DFT results

| formula | symmetry | functional | remark | result | expt. |
|---|---|---|---|---|---|
| Ba2WTeO8 | I-4 | PBEsol | - | average ε∞ 3.602; static refractive index n(0) averaged over directions 1.898; birefringence Δn (ne − no) 0.008 | - |
| cubic ordered ZnTe0.75Se0.25 | P-43m | PBEsol | doubtful | average ε∞ 8.930; static refractive index n(0) averaged over directions 2.988 | - |
| orthorhombic Cd2HgZnS4 | Amm2 | PBEsol | doubtful | average ε∞ 7.864; static refractive index n(0) averaged over directions 2.804 | - |
| Mg2Si2As3P | C2 | PBEsol | doubtful | average ε∞ 9.926; static refractive index n(0) averaged over directions 3.151 | - |
| rhombohedral KRbSn2O3 | R-3m | PBE | doubtful | average ε∞ 4.783; static refractive index n(0) averaged over directions 2.187 | - |
| InGa3Al2P6 | C2 | PBEsol | - | average ε∞ 9.934; static refractive index n(0) averaged over directions 3.152 | - |
| monoclinic MgCd2ZnTe4 | Cm | PBE | doubtful | average ε∞ 8.054; static refractive index n(0) averaged over directions 2.838 | - |
| gamma-Si3N4 | Fd-3m | r2SCAN+D3(BJ)-ATM | - | average ε∞ 4.887 | Si3N4 (amorphous): electronic permittivity 3.8 |